[DFT (PBE)] AgCoGaO3(100) in Pmn21, orthorhombic, thickness t = 6.0 Å: spin polarisation near the Fermi level = -82.89 %, largest spin moment on one atom = 2.351 μB
[DFT (PBE)] Cs2TiPS in P2/m, monoclinic, point defect Se_{P}, 1 of 5 replaced (remark: doubtful): spin polarisation near the Fermi level = 41.85 %, net spin moment of the cell = 7.34 μB
[DFT (PBEsol)] FeCoP in Pnma, orthorhombic: spin polarisation near the Fermi level = -46.98 %, largest spin moment on one atom = 1.672 μB
[DFT (PBE)] aluminium (Al), (311) surface slab, ~11 Å thick, outermost Al replaced by Ti: spin polarisation near the Fermi level = 31.32 %, largest spin moment on one atom = 0.600 μB